Calculated properties

1. gaseous RuH(dmbd)(PH2)(CO)2, dmbd: 2,3-dimethylbutadiene: ωB97X-D3(BJ) (remark: a species has a lower, rearranged form) dipole moment 4.48 D
2. amorphous multicomponent oxide with In, Ga and Zn cations in a mole ratio of 2:1:2, Zn atom (bonded to 4 O; 2.38 Å from the defect) at two interstitial H from a split H2 (charge 0; as one H on metal and a hydroxyl; the metals nearest to either H are In at 1.9 Å, Zn at 2.4 Å, Zn at 2.4 Å, Zn at 2.5 Å and Zn at 2.5 Å): r2SCAN meta-GGA (remark: not checked against measurements; a learned potential made the glass; with the core hole its sign may differ) initial-state chemical shift of the Zn 1s binding energy from its mean in the defect-free film 0.38 eV, ΔE_B(Zn 1s, initial state) with respect to the same site in the defect-free cell 0.25 eV
3. amorphous InGaZnO4 surface with 6.9 OH groups per nm², band of the Si-O stretch of OH bonded to Si (mixed with the bend of OH bonded to Ga and In; bend of OH bonded to two Zn; one mode per cell) at the reacting site after the step O-SiH3* + H2O → O-SiH2(OH)* + H2 (earlier: SiH3(NiPr2) binds at O-H and loses NiPr2 as HNiPr2), slab model with a cell area of 1.2 nm²: GGA-PBEsol (remark: one small patch, and a learned potential made the glass; the product may have lower forms) avg. bond length (stretching bonds) 1.639 angstrom
4. CHNH* → CH* + NH* on the (110) face of NiAl, Al/Ni-terminated, with 5.3 Al(CH3) nm⁻² preadsorbed, periodic surface cell of 0.94 square nanometres: harmonic transition-state theory on rev-vdW-DF2 (remark: this method missed its lab check on clean surfaces' barriers) log10 of the forward rate coefficient in s⁻¹ at 200 °C 0.2, log10 of the forward rate coefficient in s⁻¹ at 300 °C 2.5, log10 of the forward rate coefficient in s⁻¹ at 400 °C 4.1